Calculated properties

- Ca2HfO4 (Pbca, no. 61), wavelength: 193, thickness: 2000, diameter: 50, bias: 3, gap: HSE06, bands: semilocal, electron mobility: 50: a device simulation on DFT inputs (remark: with an input set by hand) electron mobility (μe) in the PD 50.0 cm²/(V s)
- MgTe (F-43m, no. 216): AMSET (on r2SCAN's bands) electron mobility (μe) in the PD 149.1 cm²/(V s), hole mobility in the photodiode 25.3 cm²/(V s)
- BaAgBiSe3 (P21/c), wavelength: 355, thickness: 2000, diameter: 50, bias: 3, gap: HSE06, bands: semilocal: AMSET (on r2SCAN's bands) electron mobility (μe) in the PD 26.2 cm²/(V s), hole mobility in the photodiode 3.5 cm²/(V s)
- Pb3MoO6 (C2/c, no. 15): AMSET (on r2SCAN's bands) electron mobility (μe) in the PD 6.1 cm²/(V s), hole mobility in the photodiode 1.9 cm²/(V s)
- Cu2ZrSe3 (C2/m, no. 12): AMSET (on HSE06's bands) electron mobility (μe) in the PD 53.5 cm²/(V s), hole mobility in the photodiode 104.2 cm²/(V s)
- pyrite-type SnO2 (Pa-3): AMSET (on r2SCAN's bands) electron mobility (μe) in the PD 204.3 cm²/(V s), hole mobility in the photodiode 4.1 cm²/(V s)
- Ag2AlBS4 (I-4, no. 82): AMSET (on r2SCAN's bands) electron mobility (μe) in the PD 203.1 cm²/(V s), hole mobility in the photodiode 20.6 cm²/(V s)
- PbB4O7 (Pmn2_1, no. 31): AMSET (on r2SCAN's bands) electron mobility (μe) in the PD 8.6 cm²/(V s), hole mobility in the photodiode 3.1 cm²/(V s)